Computed values

crystal, symmetry, case, theory, remark, formation energy [eV]
gold copper silicide AuCuSi, F4̄3m, "neutral oxygen interstitial, 24-atom simulation cell, with respect to the elemental phases", r²SCAN+D3(BJ), doubtful, -1.14
I3 Sb1 Zn3, Pm, "neutral zinc self-interstitial, 28-atom simulation cell, with respect to the elemental phases", DFT (r2SCAN), -, 1.67
ruthenium zinc silicide Ru₆ZnSi₅, C2/m, "neutral zinc antisite on the silicon site (site 2 of 3), 24-atom simulation cell, with respect to the elemental phases", r²SCAN+SOC, doubtful: it includes the strain energy of another functional's geometry, 1.12
SrYPt2P2, P-3m1, "neutral Y vacancy, 24-atom cell, from the pure elements", hybrid DFT (HSE06), doubtful: it includes the strain energy of another functional's geometry, 5.93
cerium nickel antimonide CeNiSb₂, P4/nmm, "neutral nickel-site vacancy, 32-atom simulation cell, with respect to the elemental phases", hybrid DFT (HSE06), doubtful: it includes the strain energy of another functional's geometry, 0.35
Cl1 H1 Lu1, -, "neutral chlorine-site vacancy in a sheet, 24-atom simulation cell, with respect to the elemental phases", optB88-vdW, doubtful: it includes the strain energy of another functional's geometry, 4.38
La8Si5As, I-4, "neutral B interstitial, 28-atom cell, from the pure elements", hybrid DFT (HSE06), doubtful: it includes the strain energy of another functional's geometry, 0.72
Ti-Al compound Ti₂Al₅, I4/mmm, "neutral aluminum antisite on the titanium site, Ti-rich environment, 35 atoms per supercell", PET-OMAD-S (machine-learned potential), -, -0.16
Mg-Sc-Au compound Mg₄Sc₅Au, P4/mmm, "neutral gold-site vacancy, 40-atom simulation cell, with respect to the elemental phases", DFT (PBEsol), -, 2.65
hexagonal Cu₃P, -, "neutral copper-site vacancy (site 3 of 4), P-rich environment, 24 atoms per supercell", DFT (LDA), doubtful: it includes the strain energy of another functional's geometry, 0.37
Mg15Sc, P-6m2, "neutral Mg vacancy (site 5 of 5), 48-atom cell, Sc-rich", PET-OMat-S (machine-learned potential), -, 0.97
Sr-Mg-Ag-Sn compound SrMg₂Ag₂Sn₂, R3̄m, "neutral strontium antisite on the magnesium site, 28-atom simulation cell, with respect to the elemental phases", hybrid DFT (HSE06), doubtful: it includes the strain energy of another functional's geometry, 0.78
barium cadmium hydride Ba₂CdH₆, I4/mmm, "neutral hydrogen-site vacancy (12-fold site), 45-atom simulation cell, with respect to the elemental phases", DFT (PBEsol), -, 1.06
calcium platinum phosphide CaPt₃P, Pm, "neutral calcium-site vacancy, 30-atom simulation cell, with respect to the elemental phases", r²SCAN+SOC, doubtful: it includes the strain energy of another functional's geometry, 3.71
La-Cu-Al compound La₂Cu₃Al, P6₃/mmc, "neutral copper antisite on the aluminum site, 36-atom simulation cell, with respect to the elemental phases", hybrid DFT (HSE06), doubtful: it includes the strain energy of another functional's geometry, 1.06
Y-Cu-Ga compound Y₂Cu₂Ga, C2/m, "neutral yttrium-site vacancy, 35-atom simulation cell, with respect to the elemental phases", hybrid DFT (HSE06), doubtful: it includes the strain energy of another functional's geometry, 1.73
barium scandium gold sulfide BaScAuS₃, P2₁/m, "neutral sulfur-site vacancy (next to 1 Au and 2 Sc), 48-atom simulation cell, with respect to the elemental phases", PET-OMAD-S (machine-learned potential), -, 2.27
Ge4 Si3, I4̄m2, "neutral silicon-site vacancy (site 1 of 3), Si-rich environment, 70 atoms per supercell", hybrid DFT (HSE06), doubtful: it includes the strain energy of another functional's geometry, 3.91
F4 O2 Rb2 Te1, I4/m, "neutral fluorine-site vacancy, 36-atom simulation cell, with respect to the elemental phases", DFT (PBEsol), -, 3.82
ordered PtS₀.₆Se₁.₂Te₀.₂, P3m1, "neutral lithium interstitial, 45-atom simulation cell, with respect to the elemental phases", rVV10, -, -1.26
SrZnOTe, P63mc, "neutral Zn-on-Sr antisite, 32-atom cell, from the pure elements", DFT (PBEsol), -, 4.25
Ge1 Mg3 N8 Si4, C2, "neutral silicon-site vacancy (site 2 of 3), 32-atom simulation cell, with respect to the elemental phases", hybrid DFT (HSE06), doubtful: it includes the strain energy of another functional's geometry, 4.72
tantalum ruthenium boride TaRu₃B, Pm3̄m, "neutral ruthenium antisite on the boron site, 40-atom simulation cell, with respect to the elemental phases", r²SCAN+SOC, doubtful: it includes the strain energy of another functional's geometry, 7.07
Ga3AlSb4, C2221, "neutral Ga vacancy (site 2 of 2), 32-atom cell, from the pure elements", DFT (r2SCAN), doubtful, 2.78
Mg-La-Ni compound MgLaNi₄, F4̄3m, "neutral magnesium-site vacancy, 24-atom simulation cell, with respect to the elemental phases", PET-OMat-S (machine-learned potential), -, 0.70
H2 S2 Sr1, P3̄m1, "neutral sulfur-site vacancy, 45-atom simulation cell, with respect to the elemental phases", r²SCAN+D3(BJ), -, 2.43
InGa2AlP4, Amm2, "neutral Al-on-In antisite (site 1 of 2), 32-atom cell, from the pure elements", WC, doubtful: it includes the strain energy of another functional's geometry, -0.85
hafnium oxide Hf₄O, Pm3̄m, "neutral oxygen-site vacancy, Hf-rich environment, 40 atoms per supercell", PET-OMAD-S (machine-learned potential), -, 0.46
calcium hafnium nitride CaHf₃N₄, P6₃/mmc, "neutral hafnium self-interstitial, 48-atom simulation cell, with respect to the elemental phases", MS-B86bl, doubtful: it includes the strain energy of another functional's geometry, 7.95
Ca-Fe-Ni compound CaFe₂Ni₃, P6/mmm, "neutral iron-site vacancy, 36-atom simulation cell, with respect to the elemental phases", DFT (PBEsol), -, 0.90
ordered HfTa₀.₅Nb₀.₅C₂, R3̄m, "neutral tantalum antisite on the niobium site, 32-atom simulation cell, with respect to the elemental phases", BEEF-vdW, doubtful: it includes the strain energy of another functional's geometry, -0.17
indium gallium aluminum antimonide InGa₅AlSb₇, Cm, "neutral aluminum self-interstitial, 42-atom simulation cell, with respect to the elemental phases", r²SCAN+SOC, doubtful: it includes the strain energy of another functional's geometry, 1.88